formula	space group	functional	DOS near EF (about ±0.2 eV) [states/eV per atom]
2H-TaS2	P63/mmc	PBEsol	0.749